## C1 Cr3 N3 Ta1 in P3m1, +0.8% axial strain in the [0001] direction
DFT (LDA) results
density of states within about 0.2 eV of the Fermi energy: 0.417 states/eV per atom